BaAuAg (C2/m) / PBEsol / density of states within about 0.2 eV of the Fermi level 0.402 states/eV per atom
Hf2TiSiO8 (P2/m) / rev-vdW-DF2 (remark: doubtful) / mean electron effective mass 1.34 electron masses
NpTeO₅, 2D slab / SOGGA (remark: doubtful) / computed band gap 0.0 eV
In3Al2N2As3 (R3m) / MACE-MPA-0 (machine-learned potential) / bulk modulus 76 GPa
magnesium gallium boride MgGaB₄ (Immm, no. 71) / MACE-MPA-0 (machine-learned potential) / volume 9 Å³ per atom
Ti₅S₄Se₆ (Cm, no. 8), Cm-type order, 50% pairs of dissimilar atoms / r2SCAN+D3(BJ) / density of states within about 0.4 eV of the Fermi level 0.259 states/eV per atom / energy relative to the C2/m order with 53% unlike pairs 0.978 meV/atom
Mg₂NCl (P6̄m2, no. 187) / PBEsol / density of states within about 0.4 eV of the Fermi level 0.667 states/eV per atom
WZ InAs, +1.6% biaxial strain in (101̄0), no Poisson relaxation / LDA / energy relative to the unstrained cell 5.742 meV/atom / mean in-plane stress, positive in tension 2.083 GPa
ZrCo2Sb2 (P-3m1), at 3 GPa / PBEsol / volume 17 Å³ per atom
LuSF (R3̄m, no. 166), shear strain of +3.38% between the [0001] and [112̄0] directions / HSE06 / computed smallest direct gap 4.284 eV / hole mass (harmonic mean over directions) 0.537 m_e
ZnAl₄As₄Se (R3m, no. 160) / PBEsol / elastic Debye temperature 355.8 K
C₈H₆Br₄ (P1̄, no. 2), at p = 2 GPa / LDA / computed smallest direct gap 2.993 eV
cesium gallium cadmium chloride CsGaCdCl₆ (P312, no. 149) / PBEsol / volume 31 Å³ per atom
CsRbRhCl4Br2 (I-4m2) / r2SCAN / volume 30 Å³ per atom
Hf₃TiS₄Se₄ (P3̄m1, no. 164) / r2SCAN+D3(BJ) / volume 23 Å³ per atom
BaAg2Ga (R-3m) / r2SCAN / density 6.613 g/cm³ / mean distance to the nearest neighbour 2.875 Å / lattice constant a 4.620 Å / lattice constant c 17.23 Å / mean distance from the Ag site to its 6 nearest neighbours 2.778 Å
titanium tantalum germanide TiTa₂Ge₆ (C222, no. 21), uniaxial strain ε = +0.8% along [001] / PBEsol / volume 16 Å³ per atom
PbMg2Cl6 (P-31m), +1.12% shear strain between [1-100] and [11-20] / BEEF-vdW / computed band gap 4.3 eV
rubidium aluminum fluoride Rb₃AlF₆ (I4/mmm, no. 139) / vdW-DF-cx / mean electron effective mass 0.51 electron masses
Ni-Pt-Bi compound NiPtBi₃ (P2₁/m, no. 11), at p = 6 GPa / HISS+SOC / density of states within about 0.2 eV of the Fermi level 0.398 states/eV per atom
AuAsTe (C2/c, no. 15) / PET-OMAD-S (machine-learned potential) (remark: doubtful: it relaxed to a cell whose proportions differ from the given one's by over 8%) / volume 24 Å³ per atom
beryllium tin lead arsenide Be₂SnPbAs₄ (I4̄, no. 82) / PBEsol / formation energy -0.1 eV per atom
neptunium palladium silicide NpPd₂Si₂ (I4/mmm, no. 139) / rMS-RPBEl (remark: not the ground state) / volume 17 Å³ per atom
Ni-Cu-Al compound Ni₂CuAl₅ (Imm2, no. 44), using the Ni₂AgAl₅ cell parameters / HSE06 / computed band gap 0.0 eV